Computed values

* amorphous indium gallium zinc oxide with an atomic ratio of In:Ga:Zn = 1:3:6, Zn atom (bonded to 3 O; to 4 O without the defect; 1.77 Å from the defect) at an O vacancy (charge 0; the missing O was bonded to 4 Zn; nearest metals Zn at 1.6 Å, Zn at 1.8 Å, Zn at 1.8 Å, Zn at 2.9 Å and Zn at 3.1 Å): r2SCAN (remark: such values missed their lab check; a learned potential made the glass) nuclear quadrupole coupling constant C_Q of ⁶⁷Zn 22.7 MHz, EFG asymmetry parameter η 0.28
* corundum-type gallium oxide, Mg replacing Ga, q = -1: HSE06 (partly with r2SCAN force constants) + T-matrix (remark: not checked against measurements; the defect's scattering is probably a little low; a charged defect's resonance can depend on the cell's size) lowest resonance frequency of phonon scattering from scattering phase shifts, sharp and broad resonances alike 4.8 THz
* gaseous Co(vtms)(CO)(NO), name: carbonyl(nitrosyl)(vinyltrimethylsilane)cobalt: ωB97X-D3(BJ) ZPVE 4.665 eV
* amorphous indium gallium zinc oxide with an atomic ratio of In:Ga:Zn = 2:3:1, O atom (bonded to 1 In and 2 Ga; 2.88 Å from the defect) at an O vacancy holding two H (charge +2; as one H on metal and a hydroxyl; the missing O was bonded to 1 In and 2 Ga; nearest metals Ga at 1.9 Å, In at 2.1 Å, Ga at 2.5 Å, In at 3.1 Å and Ga at 3.5 Å): HSE06 on r2SCAN geometries (remark: such values missed their lab check; a learned potential made the glass) electric quadrupole coupling constant C_Q of the O-17 nucleus 4.40 MHz
* h-boron nitride (space group P63/mmc, hexagonal), Be replacing B complexed with a B vacancy, at the measured lattice, charge -1, spin 1/2, about C1 symmetry, nucleus: B with 3 N at 1.39 to 1.45 Å, 1.39 Å from the atom with the most spin: HSE06 (remark: in a test radical the isotropic part was over 25% off the all-electron value) a_iso(¹¹B) -13.2 MHz, A_dip(¹¹B) (A∥ = A_iso + 2A_dip) 6.84 MHz
* layered hexagonal (held flat) GaN with Ca on 8.33% of the cation sites and Si on 8.33% of the cation sites, clamped to the wurtzite phase's (0001) plane at +2% biaxial strain, one quasi-random Ga40Ca4Si4N48 cell: r2SCAN (remark: not checked against measurements) energy above the wurtzite film 449.4 meV per formula unit
* amorphous In-Ga-Zn oxide (In:Ga:Zn = 3:1:2), O atom (bonded to 1 In, 1 Ga and 1 Zn; 3.18 Å from the defect) at an O vacancy holding one H (charge -1; as H on metal; the missing O was bonded to 1 In, 1 Ga and 2 Zn; nearest metals Ga at 2.0 Å, Zn at 2.1 Å, Zn at 2.1 Å, In at 2.5 Å and Ga at 3.3 Å): HSE06 on r2SCAN geometries (remark: such values missed their lab check; a learned potential made the glass; it may ionize in a larger cell; metals trap two of the electrons, and in HSE06 such forms are almost never as stable as charge +1) electric quadrupole coupling constant C_Q of the O-17 nucleus 4.77 MHz
* amorphous Ga-Zn oxide (Ga:Zn = 1:2), O atom (neighbours Ga at 1.81 Å (which has 4 O), Zn at 1.90 Å (4 O), Zn at 1.95 Å (5 O)), defect-free, quenched sample 2, 1 eV broadening, energy scale calibrated to ZnO's measured peak: r2SCAN with half a core hole (remark: such values missed their lab check; a learned potential made the glass) O K-edge onset energy (σ = 0.25 Mb) 532.45 eV, absorption-weighted mean photon energy ⟨E⟩ at the O K edge from 528 to 548 eV 538.90 eV, position of the 1st of 2 absorption peaks at the O K edge 535.8 eV, O K-edge absorption peak energy (2nd of 2 peaks) 537.2 eV
* attack of aqueous F⁻, accompanied by NH4⁺, on SiGe (modeled by the SiH(OH)2-GeH3 cluster) with rupture of the Si–Ge bond, with 3 extra water molecules treated explicitly, 1 mol L⁻¹ preassembled etchant, via an associative pathway: ωB97M-V/SMD//B3LYP-D4 (remark: this method missed its lab check) electronic energy of the exit-channel complex relative to the separated-reactant asymptote -133.9 kJ/mol
* w-aluminum nitride, Be replacing Al complexed with C replacing N, charge -1, spin 1/2, about C3v symmetry, nucleus: N with 4 Al at 1.88 to 1.93 Å, 3.02 Å from the atom with the most spin, mean of 3 alike: PBEsol on HSE06 geometries ¹⁴N isotropic hyperfine coupling constant 5.21 MHz, ¹⁴N dipolar HFCC A_dip (A∥ = A_iso + 2A_dip) 1.89 MHz, ¹⁴N nuclear quadrupole coupling constant 0.07 MHz, net spin within the atom's Voronoi cell 0.036 electrons
* Mn_1 on Ir(110): PBEsol (remark: the same calculation in r2SCAN+rVV10 missed its lab check on barriers) minimum activation energy for surface diffusion by hopping 0.532 eV, hopping diffusion barrier along the second easiest direction 1.376 eV, exchange-mechanism migration barrier of the adatom at the surface 1.155 eV
* gas-phase reaction AuMe3(CNMe) → AuMe3 + CNMe, CNMe: methyl isocyanide: ωB97M-V//PBE0-D3(BJ) (remark: this method missed its lab check) reaction free energy at 500 K and 1 bar 53 kJ/mol, reaction free energy at 700 K and 1 bar 21 kJ/mol
* rutile germanium dioxide (space group P42/mnm, tetragonal), He interstitial, in the lowest-lying minimum on its diffusion path: PBEsol (remark: not checked against measurements) minimum principal component of the elastic dipole tensor for q = 0 (positive = expansive) 2.0 eV, middle principal value of the elastic dipole tensor Pij at q = 0 (positive = expands the crystal) 2.0 eV, elastic dipole tensor, max. principal value (q = 0, > 0 for expansion) 10.0 eV
* Nb4N3 (space group I4/mmm), O trapped at a vacancy of Nb, the lowest of the inequivalent Nb sites: r2SCAN+rVV10 on rescaled r2SCAN geometries (remark: not checked against measurements; the lowest interstitial has a host atom off its site, which may take a high barrier to reach; in the undisturbed crystal it would dissolve less, bind to vacancies more strongly and perhaps move faster) log10 of the vacancy-to-host-atom ratio at which half of the oxygen is trapped at 100 °C -19.7, log10 of the vacancy-to-host-atom ratio at which half of the oxygen is trapped at 400 °C -10.8, log10 of the vacancy-to-host-atom ratio at which half of the oxygen is trapped at 800 °C -6.7
* InGaZnO4 (space group P2/m), Li on Zn's site next to Li on Zn's site, Ga and Zn ordered in rows, charge -1, spin 1/2, about Cs symmetry, nucleus: Li with 4 O at 1.95 to 2.01 Å, part of the defect, 2.01 Å from the atom with the most spin, mean of 2 alike: PBEsol on HSE06 geometries ⁷Li isotropic hyperfine coupling constant -2.53 MHz, anisotropic ⁷Li hyperfine constant b (A∥ = a + 2b) 2.01 MHz, ⁷Li quadrupolar coupling constant CQ -0.06 MHz, net spin within the atom's Voronoi cell -0.004 electrons
* gaseous AlH2(AsH3), name: (arsine)dihydridoaluminium: binary-encounter-Bethe (BEB) theory on G0W0 levels//ωB97X-D3(BJ) (remark: this method missed its lab check) maximum of the total ionization cross section σ_ion(E) for electron collisions 10.4 Å²